Simulation summary

gas-phase reaction Ti(NH2)2Cl2 + NH3 → Ti(NH2)3Cl + HCl; CCSD(T)//ωB97X-D3(BJ) (remark: the same calculation in ωB97M-V missed its lab check on activation energies; the saddle lies below the separated products; its basis overbinds saddles with such heavy atoms, so the barrier is probably too low); enthalpy of activation at 298 K (singlet pathway, from separated reactants) 54.5 kJ mol⁻¹
gas-phase reaction ZrCl4 + CH3CH2OH → Zr(CH3CH2O)Cl3 + HCl; PBE0-D3(BJ)//ωB97X-D3(BJ) (remark: the same calculation in ωB97M-V missed its lab check on activation energies; the saddle lies below the separated products); enthalpy of activation at 298 K (singlet pathway, from separated reactants) -6.8 kJ mol⁻¹
gas-phase reaction ReF6 + CH3OH → Re(CH3O)F5 + HF; ωB97M-V//ωB97X-D3(BJ) (remark: this method missed its lab check on activation energies; strong spin-orbit coupling is left out); enthalpy barrier at 298 K with respect to the free reactants on the doublet potential energy surface 32.7 kJ mol⁻¹
Al(CH3)2Cl + HN(CH3)2 → Al(N(CH3)2)(CH3)Cl + CH4 (protonolysis, gas phase); PBE0-D3(BJ)//ωB97X-D3(BJ) (remark: the same calculation in ωB97M-V missed its lab check on activation energies); enthalpy of activation at 298 K (singlet pathway, from separated reactants) -4.4 kJ mol⁻¹
gas-phase reaction GeH3F + HF → GeH2F2 + H2; CCSD(T)//ωB97X-D3(BJ) (remark: the same calculation in ωB97M-V missed its lab check on activation energies; its basis overbinds saddles with such heavy atoms, so the barrier is probably too low); enthalpy of activation at 298 K (singlet pathway, from separated reactants) 137.5 kJ mol⁻¹
gas-phase silylation reaction WOF4 + SiH2Cl2 → WO(SiHCl2)F3 + HF; PBE0-D3(BJ)//ωB97X-D3(BJ) (ωB97X-V for some structures) (remark: not checked against measurements); enthalpy of activation at 298 K (singlet pathway, from separated reactants) 186.5 kJ mol⁻¹
vapor-phase ligand metathesis of RuCl4 with Si2H6 giving RuHCl3 and SiH3SiH2Cl; CCSD(T)//ωB97X-D3(BJ) (ωB97X-V for some structures) (remark: not checked against measurements; a ground state's spin is unsure; a lower saddle may exist; its basis overbinds saddles with such heavy atoms, so the barrier is probably too low); enthalpy of activation at 298 K (singlet pathway, from separated reactants) 48.9 kJ mol⁻¹
the gas-phase oxidative addition Mo(CH2CHCHCH2)2 + H2O → MoH(CH2CHCHCH2)2(OH); r2SCAN-D4//ωB97X-D3(BJ) (remark: the same calculation in ωB97M-V missed its lab check on activation energies); enthalpy of activation at 298 K (singlet pathway, from separated reactants) 47.9 kJ mol⁻¹
homogeneous gas reaction of RuCl4 with N2O yielding RuOCl4 and N2 by transfer of an oxygen atom; r2SCAN-D4//ωB97X-D3(BJ) (remark: the same calculation in ωB97M-V missed its lab check on activation energies; a ground state's spin is unsure; spin-contaminated; a far lower saddle may exist); enthalpy of activation at 298 K (singlet pathway, from separated reactants) 101.7 kJ mol⁻¹
W(CO)5 + H2S → WH(SH)(CO)5 (gas phase, oxidative addition); ωB97M-V//ωB97X-D3(BJ) (remark: this method missed its lab check on activation energies); enthalpy of activation at 298 K (singlet pathway, from separated reactants) -29.2 kJ mol⁻¹
the gas-phase abstraction Ni(dmap)2 + OH → Ni(CH3N(CH2)CH2CH(CH3)O)(dmap) + H2O, dmap: 1-dimethylamino-2-propoxide; PBE0-D3(BJ)//ωB97X-D3(BJ) (ωB97X-V for some structures) (remark: the same calculation in ωB97M-V missed its lab check on activation energies); enthalpy barrier at 298 K with respect to the free reactants on the doublet potential energy surface -59.6 kJ mol⁻¹
gas-phase reaction Sn(CH3O)2Cl2 + CH3OH → Sn(CH3O)3Cl + HCl; CCSD(T)//ωB97X-D3(BJ) (remark: the same calculation in ωB97M-V missed its lab check on activation energies; the saddle lies below the separated products; its basis overbinds saddles with such heavy atoms, so the barrier is probably too low); enthalpy of activation at 298 K (singlet pathway, from separated reactants) 37.0 kJ mol⁻¹
vapor-phase ligand metathesis of WO2Cl2 with SiH(CH3)3 giving WH(O)2Cl and SiCl(CH3)3; PW6B95-D3(BJ)//ωB97X-D3(BJ) (remark: not checked against measurements); enthalpy of activation at 298 K (singlet pathway, from separated reactants) 68.2 kJ mol⁻¹
gas-phase reaction MoH3Cl + H2 → MoH4 + HCl; ωB97M-V//ωB97X-D3(BJ) (remark: this method missed its lab check on activation energies; the saddle lies below the separated products); enthalpy of activation at 298 K (triplet pathway, from separated reactants) 134.7 kJ mol⁻¹
vapor-phase ligand metathesis of IrCl(CO)3 with SiH2I2 giving IrI(CO)3 and SiH2ClI; ωB97M-V//ωB97X-D3(BJ) (remark: not checked against measurements); enthalpy of activation at 298 K (singlet pathway, from separated reactants) 52.0 kJ mol⁻¹
gas-phase reaction MoCl3F2 + HF → MoCl2F3 + HCl; PW6B95-D3(BJ)//ωB97X-D3(BJ) (remark: the same calculation in ωB97M-V missed its lab check on activation energies; the saddle lies below the separated products); enthalpy barrier at 298 K with respect to the free reactants on the doublet potential energy surface -3.0 kJ mol⁻¹